Computed values

Compound & System & Functional & Remark & Energy of molecular adsorption, with negative values meaning bound [eV] \\
\hline
a-SiO$_{2}$ slab with 4.1 surface OH per nm² & isopropanol adsorbed, 1.45 nm² cell & optB88-vdW//r²SCAN+rVV10 & not checked against measurements; one patch of a glass that a learned potential made; the slab has a lower form & -1.22 \\